{"formula": "amorphous InGaZnO4 of low density (5.53 g/cm³)", "case": "O atom (bonded to 1 Ga and 2 Zn; to 1 Ga and 3 Zn without the defect; 2.79 Å from the defect) at an O vacancy holding one H (charge -1; as H on metal; the missing O was bonded to 1 Ga and 3 Zn; nearest metals Zn at 2.0 Å, Ga at 2.2 Å, Zn at 2.5 Å, Zn at 2.5 Å and Zn at 2.7 Å)", "xc": "LAK on r²SCAN geometries", "remark": "such values missed their lab check; a learned potential made the glass; it may ionize in a larger cell; metals trap two of the electrons, and in HSE06 such forms are almost never as stable as charge +1", "quadrupole coupling C_Q of ¹⁷O [MHz]": 3.60}